DFT results

Task: estimate the PBEsol result for CdAl4P4Se (R3m).
Answer: low-frequency dielectric constant 10.7